Computed values

Calculations on a P-on-Sb substitution (PSb) in ordered AlSb0.25As0.75 (#215) (1 in 4) with r2SCAN+D3(BJ) (remark: doubtful: it includes the strain energy of another functional's geometry) yield a substitutional energy of -1.3 eV.
With LDA, we obtain for an Al-on-Zn substitution (AlZn) in CdMg2ZnO4 (cadmium magnesium zinc oxide) (#38) (1 in 4) (remark: doubtful: it includes the strain energy of another functional's geometry) a substitutional energy of -3.2 eV.
Calculations on a Mo-on-Bi substitution (MoBi) in LiBiF6 (lithium bismuth fluoride) (#148) (1 in 4) with PBE yield a substitutional energy of -4.2 eV.
Calculations on a Ga-on-Sn substitution (GaSn) in CsRbSnI6 (cesium rubidium tin iodide) (#216) (1 in 4) with LDA (remark: doubtful: it includes the strain energy of another functional's geometry) yield a substitutional energy of 0.4 eV.
With PBEsol, we obtain for a Sn-on-Sb substitution (SnSb) in In3As2Sb (#156) (1 in 4) a substitutional energy of 0.6 eV.
Calculations on a Sr-on-Ba substitution (SrBa) (site 3 of 3) in Ba4Ta2O9 (barium tantalum oxide) (#176) (1 in 8) with PBE (remark: doubtful: it includes the strain energy of another functional's geometry) yield a substitutional energy of -0.6 eV.
With MACE-MPA-0 (machine-learned potential), we obtain for a Mn-on-Mo substitution (MnMo) (site 2 of 2) in TiMo3N4 (titanium molybdenum nitride) (#187) (1 in 12) a substitutional energy of 0.5 eV.
Calculations on C substituting for N (site 1 of 2) in beta-Si3N4 (P63/m) (1 in 16) with MACE-MPA-0 (machine-learned potential) yield a substitutional energy of 2.9 eV.
With PBE, we obtain for an Al-on-Zn substitution (AlZn) in ordered Mg0.75Zn0.25O (#10) (1 in 4) a substitutional energy of -1.2 eV.
Calculations on an In-on-Pb substitution (InPb) in Pb2Bi2Te5 (lead bismuth telluride) (#164) (1 in 8) with rVV10 yield a substitutional energy of 0.2 eV.
With PET-MAD-S 1.6 (machine-learned potential), we obtain for a Mg-on-In substitution (MgIn) in CuAu-type In0.5Ga0.5As (1 in 8) a substitutional energy of -0.1 eV.
Calculations on a Se-on-Sb substitution (SeSb) (next to 3 B and 1 Ga) in GaBSb2 (#160) (1 in 14) with PBE (remark: doubtful: it includes the strain energy of another functional's geometry) yield a substitutional energy of 0.7 eV.